RPBE//rev-vdW-DF2 gives CHCC(O)CHCHCC adsorbed on the Rh(100) surface (remark: the same calculation in rev-vdW-DF2 missed its lab check) a formation energy (against CH4(g), H2O(g) and H2(g)) of 10.03 eV.

HISS predicts that interstitial Cl in amorphous In-Ga-Zn oxide (In:Ga:Zn = 2:1:2) (mean over sites, Fermi level at the conduction band minimum, against ½Cl2) (remark: a learned potential made the glass; not checked against measurements) has a formation energy (charge -1) of -1.31 eV.

DFT (r2SCAN) gives a Ga vacancy near the SiO2 interface on both polar faces of GaN (0.6 Å into the GaN from interface 1, the Ga face, (0001), of GaN against SiO2, at a site bonded to 3 N + 1 O, Fermi level at the VBM of GaN, against α-Ga) (remark: one site in one model; a nearby site is lower; a lower state of another sort isn't counted; includes a wider rearrangement of the stack; not checked against measurements) a formation energy (charge -1) of 8.19 eV and a formation energy (charge -3) of 12.11 eV.

HISS gives F on O's site in amorphous Ga-Zn oxide (Ga:Zn = 1:1) (at an O site originally bonded to Ga at 1.85 Å, Ga at 1.86 Å, Ga at 1.87 Å, Fermi level at the conduction band minimum, against ½F2 and ½O2) (remark: a learned potential made the glass; not checked against measurements; one site in one model; the ion has left its site, so it's more like an interstitial near a neutral vacancy; includes a lasting rearrangement of the glass) a formation energy (charge -1) of 0.27 eV.

r²SCAN+rVV10//rev-vdW-DF2 gives adsorbed CH2NH2 on Al/Ru-terminated RuAl(110) (remark: the same calculation in rev-vdW-DF2 missed its lab check; the slab's lower magnetic state isn't used) a formation energy (against CH4(g), NH3(g) and H2(g)) of 0.32 eV.

rev-vdW-DF2 predicts that cyclo[CH(SiH)CHCHCHCH] adsorbed on Si/Ti-terminated Ti5Si3(0001) (remark: this method missed its lab check; the program warned about an electronic state; some starts fell apart, so it may be short-lived) has a formation energy (against SiH4(g), CH4(g) and H2(g)) of 3.94 eV.

r²SCAN+rVV10//rev-vdW-DF2 gives cyclo[CCHCHCH(O)CHCH]* on Ir(100) (remark: the same calculation in rev-vdW-DF2 missed its lab check) a formation energy (against H2O(g), CH4(g) and H2(g)) of 5.78 eV.

r²SCAN+rVV10//rev-vdW-DF2 gives Al(CH3CH(CH2)CH3)2Cp adsorbed on Al/Cu-terminated θ-CuAl2(101) (remark: the same calculation in rev-vdW-DF2 missed its lab check) a formation energy (against Al(CH3CH(CH2)CH3)2Cp(g)) of -1.61 eV and a formation energy (against Al(s), CH4(g) and H2(g)) of 10.65 eV.

hybrid DFT (HSE06) gives near-interfacial Cu_i defect in a SiO2/Si3N4 stack (0.5 Å into the amorphous SiO2 from interface 2, bonded to 2 N + 2 O at charge +2, bonded to 1 N + 1 O + 2 Si at charge -1, Fermi level at the VBM of amorphous Si3N4, against fcc Cu) (remark: one site in one model; a hybrid's energy for a metal is a doubtful reference; not checked against measurements) a formation energy (charge +2) of 0.19 eV and a formation energy (charge 0) of 3.26 eV.

DFT (r2SCAN) predicts that V_Si near the Al2O3/Si(001) interface (8.6 Å into the Si from interface 2, the lower (001) face of Si against Al2O3, at a site bonded to 4 Si, Fermi level at the VBM of Si, against Si) (remark: one site in one model; not checked against measurements) has a formation energy (charge +1) of 3.99 eV and a formation energy (charge -1) of 4.52 eV.

DD-PBE0 predicts that interstitial molecular O2 in amorphous indium gallium oxide (In:Ga = 3:1) (adjacent to a void, where the charge 0 state is a triplet O2 molecule with no metal bound to either O, Fermi energy at the conduction band edge, relative to gaseous O2) (remark: a learned potential made the glass; not checked against measurements, and a related check on crystals missed; without dispersion; one site in one model) has a formation energy (charge 0) of 1.61 eV, a formation energy (charge -1) of 0.88 eV and a formation energy (charge -2) of 0.37 eV.

r²SCAN+rVV10//rev-vdW-DF2 predicts that RhCl on the Al/Rh-terminated (110) surface of RhAl at an initial Cl coverage of 4.0 atoms nm⁻² (surface cell area 1.01 nm²) (remark: the same calculation in rev-vdW-DF2 missed its lab check on clean surfaces) has a formation energy (against Rh(s), HCl(g) and H2(g)) of -0.02 eV and a change in adsorption energy from the clean surface (positive if weaker) of 0.23 eV.